Simulation summary

ordered Sc0.5Al0.5N [R-3m] was studied in SCAN, where its directional harmonic mean hole mass ⟨1/m_h*⟩⁻¹ equals 0.461 m₀.

Within r²SCAN+D3(BJ), CaSrMgMoO6 [F-43m] (remark: doubtful) is found to have a directional harmonic mean hole mass ⟨1/m_h*⟩⁻¹ of 1.323 m₀.

Within mBJ, zinc chromate [P2/c] (remark: doubtful) is found to have a directional harmonic mean hole mass ⟨1/m_h*⟩⁻¹ of 1.818 m₀.

Within DFT (r2SCAN), BaHgSe2 [Amm2] is found to have a directional harmonic mean hole mass ⟨1/m_h*⟩⁻¹ of 0.768 m₀.

Within DFT (r2SCAN), Al3GaInN5 [Imm2] (remark: doubtful) is found to have a directional harmonic mean hole mass ⟨1/m_h*⟩⁻¹ of 0.752 m₀.

Cs2SnClBr5 [I4mm] was studied in DFT (PBEsol) (remark: doubtful), where its directional harmonic mean hole mass ⟨1/m_h*⟩⁻¹ equals 1.095 m₀.

Within DFT (r2SCAN), Fr2S3 [Cmc2_1] is found to have a directional harmonic mean hole mass ⟨1/m_h*⟩⁻¹ of 3.723 m₀ and a maximum phonon frequency at Γ (simulation cell) of 463.8 cm⁻¹.

Within DFT (r2SCAN), RbNa5P2 [P3m1] is found to have a directional harmonic mean hole mass ⟨1/m_h*⟩⁻¹ of 0.987 m₀.

Within DFT (r2SCAN), Cd3HgZn2Te6 [Cm] is found to have a directional harmonic mean hole mass ⟨1/m_h*⟩⁻¹ of 0.191 m₀.

Within TASK, FrAlO2 [Fd-3m] (remark: doubtful) is found to have a directional harmonic mean hole mass ⟨1/m_h*⟩⁻¹ of 1.709 m₀.

SrSbPO6 [P312] was studied in optPBE-vdW (remark: doubtful), where its directional harmonic mean hole mass ⟨1/m_h*⟩⁻¹ equals 4.866 m₀.

Within DFT (r2SCAN), W3Te5O [Cm] is found to have a directional harmonic mean hole mass ⟨1/m_h*⟩⁻¹ of 0.931 m₀.